Computed values

YSc2InN4 [Pmmm], (010) plane strained biaxially by +2.25% | TM | cell volume per atom 13.0 Å^3/atom